DFT results

We ran r²SCAN on HSE06 geometries on N on O's site next to Si on Zr's site in monoclinic ZrO2 in P21/c (charge 0, spin 1/2, on the O site with 4 Zr at a mean 2.21 Å, about C1 symmetry) (remark: this charge is never the stable one) and found that its sum of N atomic spin populations is 0.77 electrons, its sum of O atomic spin populations is 0.23 electrons, its sum of Si atomic spin populations is -0.01 electrons and its sum of Zr atomic spin populations is 0.01 electrons.

We ran HSE06 on the N–N complex (N_O–N_O) in rutile tin dioxide in #136 (Q = 0, S = 1, pseudo-C2h symmetry) and found that its sum of N atomic spin populations is 1.88 electrons, its sum of O atomic spin populations is 0.16 electrons and its sum of Sn atomic spin populations is -0.03 electrons.